PBEsol predicts that MoAs (molybdenum monoarsenide) [P6̄m2, no. 187] (on the lattice of MoP) (remark: without LO-TO splitting) has a highest Γ-point phonon frequency of 372 cm^-1.
HSE06 gives Cd₃STe₂ [C2, no. 5] (on the lattice of Hg3STe2) (remark: doubtful: this method may have relaxed the cell to another structure than the given one) a computed energy gap of 0.93 eV.
HSE06 predicts that HfGeTe [P4/nmm] has a computed energy gap of 0.00 eV.
PET-MAD-S 1.6 (machine-learned potential) predicts that Zr6Ga2P [P-62m] has a second-order elastic constant C44 of 51.78 GPa, a Poisson's ratio (Voigt–Reuss–Hill average) of 0.349, a polycrystalline longitudinal sound velocity of 4.858 km/s, a v_t (polycrystal) of 2.342 km/s and a Θ_D (elastic) of 288.2 K.
PET-MAD-S 1.6 (machine-learned potential) gives Pb₃Se₄Sn₂Te [R3m, no. 160] (+2.25% shear strain between [0001] and [1-100]) (remark: without LO-TO splitting) a highest Γ-point phonon frequency of 164 cm^-1.
PBEsol predicts that AuBaBiCa [F4̄3m, no. 216] has a conduction-band effective mass of 0.11 m₀.
r²SCAN predicts that MgZn3O4 [Cmmm] (-3.6% uniaxial strain along [100], other dimensions held) has a strain-induced change in total energy of 12.61 meV atom⁻¹ and an applied uniaxial stress (σ > 0 for tension) of -12.48 GPa.
PBEsol gives CaAgBiO4 [I-4] a conduction-band effective mass of 0.42 m₀.
r²SCAN gives AuCa₂Ni₂ [Immm, no. 71] an E_form of -0.34 eV per atom.
PBEsol gives Al₂Cu₂Nb₂NiRh [P4̄m2, no. 115] a computed energy gap of 0.00 eV.
PBEsol gives NiSbZr [P6₃mc, no. 186] a second-order elastic constant C33 of 162.5 GPa, a second-order elastic constant C44 of 75.59 GPa, a polarization-averaged intraband plasma energy of 2.602 eV, a Drude ħω_p (ab-plane component) of 1.620 eV, an ω_p ∥ c of 3.882 eV and a mean ρ_0 × λ over crystal directions of 24.32 10⁻¹⁶ Ω m².
HSE06 predicts that AlAs₂In₃P₂ [C2, no. 5] has a computed E_g (direct) of 1.459 eV.